Crystal & Case & Method & Remark & Result \\
\hline
carbon at the coincidence-lattice interface of copper (111) with the titanium-terminated (111) face of TiN & solute coverage 1 atom per 0.66 nm², 4:3 coincidence cell, 30° rotation, TiN strained -2.4% and -2.4% & DFT-r2SCAN & not checked against measurements; an idealized interface, with no sites tried inside the TiN & ΔE$_{seg}$ for the lowest-energy segregation site, bulk Cu interstitial reference (negative = attractive) -2.34 eV \\
C segregant at the Ta-terminated Cu(111)/WC-type TaN(0001) coincidence interface & solute occupying the most open Cu site, one per 0.66 nm², surface cells matched 4:3, rotated by 30°, TaN strained -0.6% and -0.6% & DFT-r2SCAN & not checked against measurements; an idealized interface, with no sites tried inside the TaN; the two sides sheared, so it depends on the coverage; the solute relaxes over 1 Å off that site & solute segregation energy, referenced to an interstitial site in bulk Cu (negative values favour segregation) -1.40 eV \\
N-doped Σ13 (320)[001] symmetric tilt grain boundary in fcc Cu & 0.69 nm² per solute atom & RPBE & the same calculation in r2SCAN missed its lab check & ΔE$_{seg}$ for the lowest-energy segregation site, bulk Cu interstitial reference (negative = attractive) -0.60 eV \\
C at the coincidence interface of Cu(111) with C-terminated 3C-SiC(-1-1-1) & solute coverage 1 atom per 0.72 nm², 13:9 coincidence cell, 13.9° rotation, SiC strained -1.4% and -1.4% & DFT-PBEsol & not checked against measurements; an idealized interface, with no sites tried inside the SiC & ΔE$_{seg}$ for the lowest-energy segregation site, bulk Cu interstitial reference (negative = attractive) -0.15 eV \\
O segregated to the coincidence interface between Cu(111) and Ru(0001) & substituting on the most open Cu site, one solute atom per 0.72 nm², matched at 13:12 surface cells, rotated by 16.1°, Ru strained by -2.7% and -2.7% & DFT-r2SCAN & not checked against measurements; an idealized interface, with no sites tried inside the Ru; the solute relaxes over 1 Å off that site & solute segregation energy, referenced to an interstitial site in bulk Cu (negative values favour segregation) -0.76 eV \\
interfacial C in the Cu(111)/Si$_{3}$N$_{4}$(0001) coincidence interface (beta polymorph of Si$_{3}$N$_{4}$) & solute coverage 1 atom per 0.50 nm², 9:1 coincidence cell, 0° rotation, Si$_{3}$N$_{4}$ strained -0.3% and -0.3% & RPBE & not checked against measurements; an idealized interface, with no sites tried inside the Si3N4 & ΔE$_{seg}$ for the lowest-energy segregation site, bulk Cu interstitial reference (negative = attractive) -1.00 eV \\
N atom at the Cu/Ta$_{2}$N coincidence interface with Cu(111) parallel to Ta-terminated trigonal Ta$_{2}$N(0001) & solute coverage 1 atom per 0.72 nm², 13:9 coincidence cell, 13.9° rotation, Ta$_{2}$N strained -1.2% and -1.2% & DFT-r2SCAN & not checked against measurements; an idealized interface, with no sites tried inside the Ta2N & ΔE$_{seg}$ for the lowest-energy segregation site, bulk Cu interstitial reference (negative = attractive) -2.63 eV \\
N at the coincidence-site-lattice interface Cu(111)/bcc Ta(110) & one impurity atom per 0.78 nm², near-coincidence match of 14:10 surface cells, in-plane rotation 10.2°, misfit accommodated by straining the tantalum 3.1% and -2.7% & RPBE & not checked against measurements; an idealized interface, with no sites tried inside the Ta & ΔE$_{seg}$ for the lowest-energy segregation site, bulk Cu interstitial reference (negative = attractive) -4.37 eV \\
H segregated to the coincidence interface between Cu(111) and Ti(0001) & one impurity atom per 0.66 nm², near-coincidence match of 4:3 surface cells, in-plane rotation 30°, misfit accommodated by straining the titanium -0.6% and -0.6% & DFT-r2SCAN & not checked against measurements; an idealized interface, with no sites tried inside the Ti & ΔE$_{seg}$ for the lowest-energy segregation site, bulk Cu interstitial reference (negative = attractive) -0.90 eV \\
interfacial O in the Cu(111)/Al$_{2}$O$_{3}$(0001) coincidence interface (alpha polymorph of Al$_{2}$O$_{3}$, Al-terminated) & solute coverage 1 atom per 0.72 nm², 13:4 coincidence cell, 13.9° rotation, Al$_{2}$O$_{3}$ strained -4.2% and -4.2% & DFT-PBEsol & not checked against measurements; an idealized interface, with no sites tried inside the Al2O3; the cell's two interfaces act on each other across the thin layer & ΔE$_{seg}$ for the lowest-energy segregation site, bulk Cu interstitial reference (negative = attractive) -2.58 eV \\
C at the CSL interface of Cu(111) with two graphene layers & substituting for Cu 2.0 Å from the interface plane, one solute atom per 0.66 nm², matched at 12:13 surface cells, rotated by 16.1°, graphene strained by -1.5% and -1.5% & r²SCAN+rVV10 & not checked against measurements; an idealized interface, with no sites tried inside the graphene & solute segregation energy, referenced to an interstitial site in bulk Cu (negative values favour segregation) 0.41 eV \\